Crystal  Space group  System  Method  Remark  Result
H/Ge(001)-(2×1)  -  reaction AsH3(g) + H* → AsH2* + H2(g) (exchange with a surface group; the two bonds swap partners) at a surface Ge atom, surface supercell of 2.56 nm²  RPBE//r2SCAN+rVV10  not checked against measurements  binding energy before reaction (negative if bound) 0.20 eV; reaction energy from separated reactants to separated products -0.30 eV; pre-desorption reaction energy, from separated reactants to adsorbed products -0.30 eV; desorption energy E_des (gaseous product) -0.01 eV
orthorhombic MoN  Pnma  O bound to the N vacancy, O adjacent to 6 Mo and 3 N  r2SCAN meta-GGA  -  energy quantum of the softest of the three localised oxygen vibrations with the host held fixed 39 meV; intermediate ħω of the three localized O modes in a rigid host lattice 52 meV; highest of the three localised-mode energies of oxygen (frozen host) 54 meV
La,W-codoped polar orthorhombic ZrO2 (Pca2₁) with 6.25% La and 3.12% W on the cation sites  -  fully relaxed, one Zr29La2WO64 SQS, lowest unconstrained polarization switching pathway found for 32 f.u.  r2SCAN meta-GGA  not checked against measurements  ferroelectric switching barrier 11.4 meV per formula unit
six-coordinated surface site of GaF3(01-12)  -  reaction Ga* + 3 F* + 2 HBr(g) → Ga vacancy + GaFBr2(g) + 2 HF(g) at a top Ga atom (originally bonded to 6 F), cell area 2.01 nm²  HSE06-D3(BJ)//r2SCAN+rVV10  r2SCAN+rVV10 missed its lab check on which materials etch  overall energy of reaction per atom etched 2.88 eV
hexagonal GaN  -  Be-Be pair (Be_Ga–Be_Ga), ground-state structure at each charge state q  HSE06 hybrid DFT  not checked against measurements  P_min (q = -1, E_F at VBM), lowest principal value of the elastic dipole tensor P_ij (P > 0 for expansion) -16.0 eV; intermediate principal double-force moment of the defect (elastic dipole, positive = expansive), charge -1, Fermi level at the top of the valence band -15.6 eV; elastic dipole tensor, max. principal value (q = -1, E_F at VBM, > 0 for expansion) -7.2 eV
Ti-site P in amorphous TiB2  -  site-averaged  r2SCAN meta-GGA  not checked against measurements; a learned potential made the glass  formation energy of the substitutional atom, bulk P and Ti references 3.82 eV
low-density non-crystalline InGaZnO4 (mass density 4.75 g/cm³)  -  O atom (neighbours Zn at 1.98 Å (which has 4 O), In at 2.10 Å (4 O), Zn at 2.11 Å (4 O), In at 2.17 Å (5 O); 2.49 Å from the defect) at an O vacancy (charge +2; the missing O was bonded to 1 In, 1 Ga and 1 Zn; nearest metals Ga at 2.1 Å, In at 2.5 Å, Zn at 2.5 Å, In at 3.3 Å and Ga at 3.4 Å), broadened by 1 eV, energy scale aligned to the experimental peak of ZnO  r2SCAN with half a core hole  not checked against measurements; a learned potential made the glass  cross section at the 1st of 3 maxima in the O K-edge NEXAFS spectrum 1.22 Mb; O K-edge absorption cross section at the 2nd of 3 peaks 0.83 Mb; maximum cross-section of the 3rd of 3 peaks in the O K-edge absorption spectrum 0.56 Mb
thermal ALD Ir on Ir(111), pulse sequence Ir(CH2CHCH2)(CO)3 → NH3 → H2  -  doses: 10 Pa for 2 s then 100 Pa for 10 s then 100 Pa for 10 s, with 5 s purges  a mean-field microkinetic model on RPBE//rev-vdW-DF2 (worse than guessing on published processes)  this model missed its lab check; the model has no sink for the precursor's carbon, so any that stays limits growth; unlimited, CVD-like growth from an endless supply of gas, with solid C favoured  net Ir growth per cycle at 300 °C 41 atoms/nm²; net Ir growth per cycle at 400 °C 1900 atoms/nm²
gaseous Y(NH2)  -  name: amidoyttrium  binary-encounter-Bethe (BEB) theory on G0W0 levels//ωB97X-D3(BJ)  not checked against measurements  total cross section for ionization by electron impact at 50 eV 9.86 Å²; total cross section for ionization by electron impact at 70 eV 9.55 Å²; total cross section for ionization by electron impact at 100 eV 8.75 Å²; total cross section for ionization by electron impact at 200 eV 6.49 Å²; total cross section for ionization by electron impact at 500 eV 3.66 Å²; total cross section for ionization by electron impact at 1000 eV 2.18 Å²
gaseous WCl3(NH2)  -  name: amidotrichlorotungsten  G0W0@ωB97X-D3(BJ)//ωB97X-D3(BJ)  not checked against measurements  binding energy of occupied level 13, counted from the highest, with levels of like energy grouped 13.8 eV; binding energy of occupied level 14, counted from the highest, with levels of like energy grouped 14.0 eV; binding energy of occupied level 15, counted from the highest, with levels of like energy grouped 15.2 eV; binding energy of occupied level 16, counted from the highest, with levels of like energy grouped 17.7 eV; binding energy of occupied level 17, counted from the highest, with levels of like energy grouped 24.6 eV; binding energy of occupied level 18, counted from the highest, with levels of like energy grouped 24.9 eV
amorphous In-Ga-Zn oxide (In:Ga:Zn = 1:3:6)  -  In atom (bonded to 5 O; 3.50 Å from the defect) at an O vacancy (charge +2; the missing O was bonded to 1 Ga and 3 Zn; nearest metals Zn at 2.0 Å, Zn at 2.5 Å, Zn at 2.8 Å, Zn at 2.8 Å and Ga at 3.0 Å)  r2SCAN meta-GGA  such values missed their lab check, which had only other elements; a learned potential made the glass; includes a lasting rearrangement of the glass; the sign means little, as η is near 1  nuclear quadrupole interaction constant C_Q(¹¹⁵In) 250 MHz; η (EFG) 0.93
a single Si adatom on Ti(0001)  -  -  transition-state theory on RPBE with PBEsol's prefactor  the same calculation in r2SCAN+rVV10 missed its lab check on barriers; the prefactor is assumed, and may be tenfold off  site-exchange rate per path with a top-layer atom, 25 °C 0.0013 s⁻¹; site-exchange rate per path with a top-layer atom, 100 °C 1.8 s⁻¹; site-exchange rate per path with a top-layer atom, 250 °C 7100 s⁻¹; site-exchange rate per path with a top-layer atom, 400 °C 700000 s⁻¹